| Compound | Case | Theory | Remark | Result |
|---|---|---|---|---|
| the aqueous cleavage of the Ti-N bond of Ti(OOH)(OH)2-NHTi(OH)3 (a cluster model of titanium nitride in peroxide) by H2O2 (keeping its O-O bond) | 3 further explicit waters, etchant at 1 mol/L, a path on which the metal first binds the new group | PBE0-D3(BJ)/SMD//B3LYP-D4 | this method missed its lab check; the vibrations don't confirm a saddle; the metal has fewer neighbors than in many solids, so may react far more easily than its film; the metal may hold too few waters; ωB97M-V's barriers on metals are below measured ones; forms with a further bridge, which can be much lower, were left out | free energy of activation ΔG_act (25 °C, max. rise from reactants or any prior minimum) 46.7 kJ mol⁻¹; decadic logarithm of the Eyring–Polanyi rate per bond in s⁻¹ at 25 °C with etchant at 1 mol dm⁻³ 4.6 |
| breaking of the silicon–silicon bond in SiH3-SiH3 (a molecular model of silicon) by the OH⁻ ion in water | 1 M etchant, 6 more waters treated explicitly, associative channel | ωB97M-V/C-PCM//B3LYP-D4 | this method missed its lab check | free energy of activation ΔG_act (25 °C, max. rise from reactants or any prior minimum) 46.8 kJ mol⁻¹; decadic logarithm of the Eyring–Polanyi rate per bond in s⁻¹ at 25 °C with etchant at 1 mol dm⁻³ 4.6 |
| OH⁻-mediated Si–O bond scission in the SiO2 model cluster SiF3-OSi(OH)3 in water | 1 M etchant, 4 more waters treated explicitly, associative channel | LC-ωPBE-D3(BJ)/SMD//B3LYP-D4 | this method missed its lab check | free energy of activation ΔG_act (25 °C, max. rise from reactants or any prior minimum) 62.7 kJ mol⁻¹; decadic logarithm of the Eyring–Polanyi rate per bond in s⁻¹ at 25 °C with etchant at 1 mol dm⁻³ 1.8 |
| aqueous Si-Si bond oxidation reaction Si(SiH3)F2-SiH3 + H2O2 (cluster model of silicon) | 1 further explicit water, etchant at 1 mol/L, an alternative to the lowest path found, one-step oxidation | LC-ωPBE-D3(BJ)/SMD//B3LYP-D4 | this method missed its lab check | free energy of activation ΔG_act (25 °C, max. rise from reactants or any prior minimum) 133.1 kJ mol⁻¹ |
| Si–O bond cleavage in Si(OH)3-OSi(OH)2F (a cluster model of SiO2) by HF together with H3O⁺ in aqueous solution | associative reaction path, 1 M etchant as a preformed complex, 3 added explicit waters | ωB97M-V/SMD//B3LYP-D4 | this method missed its lab check; a lower path may exist | free energy of activation ΔG_act (25 °C, max. rise from reactants or any prior minimum) 59.9 kJ mol⁻¹; log10 of the Eyring rate constant per bond (s⁻¹) at 25 °C and 1 M preassociated etchant 2.3 |
| the aqueous cleavage of the Ge-Ge bond of Ge(GeH3)2(OH)-GeH3 (a cluster model of germanium) by F⁻ with NH4⁺ | 3 further explicit waters, etchant at 1 mol/L, its parts already together, direct path with no adduct | r²SCAN-D4/SMD//B3LYP-D4 | this method missed its lab check; ωB97M-V's barriers for Ge and SiGe are far above those from measured etch rates | free energy of activation ΔG_act (25 °C, max. rise from reactants or any prior minimum) 119.4 kJ mol⁻¹; log10 of the Eyring rate constant per bond (s⁻¹) at 25 °C and 1 M preassociated etchant -8.1 |
| HF2⁻-mediated Si–O bond scission in the SiO2 model cluster SiF3-OSi(OH)F2 in water | 1 M etchant, 3 more waters treated explicitly, associative channel | ωB97M-V/SMD//B3LYP-D4 | this method missed its lab check | largest free energy barrier at 25 °C measured from the reactants or any preceding on- or off-pathway minimum 25.6 kJ mol⁻¹; decadic logarithm of the Eyring–Polanyi rate per bond in s⁻¹ at 25 °C with etchant at 1 mol dm⁻³ 8.3 |
| OH⁻-mediated Ge–Si bond scission in the SiGe model cluster Ge(SiH3)(OH)2-SiH3 in water | no added explicit waters, c(etchant) = 1 mol dm⁻³, via an associative pathway | PBE0-D3(BJ)/SMD//B3LYP-D4 | this method missed its lab check; with so few waters the barrier may be far off; ωB97M-V's barriers for Ge and SiGe are far above those from measured etch rates | free energy of activation ΔG_act (25 °C, max. rise from reactants or any prior minimum) 53.5 kJ mol⁻¹; decadic logarithm of the Eyring–Polanyi rate per bond in s⁻¹ at 25 °C with etchant at 1 mol dm⁻³ 3.4 |